PET-OMAD-S (machine-learned potential) gives monoclinic PtPdTe2 in C2/m an E_form of -0.27 eV/atom.

DFT (LDA) predicts that orthorhombic Ga2PbO4 in Ama2 (remark: doubtful: it includes the strain energy of another functional's geometry) has an E_form of -1.83 eV/atom.

DFT-PBE predicts that monoclinic CuAg2Ir7Co2 in Pm (remark: doubtful: it includes the strain energy of another functional's geometry) has an E_form of 0.20 eV/atom.

DFT-PBE predicts that monoclinic ordered Si0.25Ge0.75O2 in C2 has an E_form of -1.91 eV/atom.

MACE-MPA-0 (machine-learned potential) gives Mg3SnSe4 in Pm-3m an E_form of -0.97 eV/atom.

rev-vdW-DF2 gives a 2D sheet of monoclinic SnZrS2Se2 in P2/m (1 layer) an E_form of -0.80 eV/atom.

vdW-DF-cx predicts that hexagonal yttrium oxide sulfide (remark: doubtful: it includes the strain energy of another functional's geometry) has an E_form of -3.51 eV/atom.

optB88-vdW predicts that TaWS3Te in P3m1 (remark: doubtful: it includes the strain energy of another functional's geometry) has an E_form of -0.88 eV/atom.

MACE-MPA-0 (machine-learned potential) gives VMnB2 in Amm2 an E_form of -0.66 eV/atom.

SevenNet-0 (machine-learned potential) gives hexagonal SnCuCo in P6_3/mmc an E_form of 0.17 eV/atom.

PBE+D3(BJ) predicts that hexagonal NbSSe in P6_3mc has an E_form of -1.01 eV/atom.

MACE-MPA-0 (machine-learned potential) predicts that trigonal hafnium(IV) telluride (HfTe2) in P-3m1 (remark: doubtful: it includes the strain energy of another functional's geometry) has an E_form of -0.83 eV/atom.

MACE-MPA-0 (machine-learned potential) gives Ti4Mo3WC4N4 in P3m1 an E_form of -0.62 eV/atom.

DFT-PBEsol predicts that orthorhombic ordered Ta1.5Nb1.5Sn in Pmm2 has an E_form of -0.15 eV/atom.

DFT (LDA) predicts that monoclinic Ga5AlAs6 in Cm (remark: doubtful: it includes the strain energy of another functional's geometry) has an E_form of -0.33 eV/atom.

WC predicts that orthorhombic ZrHfCo4Si2Ge2 in Amm2 has an E_form of -0.64 eV/atom.

DFT-r2SCAN predicts that GaAl2PAs2 in P3m1 (remark: doubtful: it includes the strain energy of another functional's geometry) has an E_form of -0.61 eV/atom.

DFT (LDA) predicts that a sheet of MnTiSe3 in R3m (1 layer) (remark: not the ground state; doubtful: it includes the strain energy of another functional's geometry) has an E_form of -0.69 eV/atom.

DFT-PBEsol predicts that monoclinic Ni4CuAl5 in C2/m has an E_form of -0.54 eV/atom.

DFT-PBEsol predicts that orthorhombic GaIn4PAs4 in Imm2 has an E_form of -0.20 eV/atom.

DFT-PBEsol predicts that tetragonal ScYN2 in P4/mmm has an E_form of -1.90 eV/atom.

DFT-PBE predicts that orthorhombic ZrHfCSi in Pmc2_1 (remark: doubtful: it includes the strain energy of another functional's geometry) has an E_form of -0.44 eV/atom.

rev-vdW-DF2 gives monoclinic SnGeSSe3 in Pm an E_form of -0.25 eV/atom.

DFT-r2SCAN gives O3-potassium chromium disulfide an E_form of -1.25 eV/atom.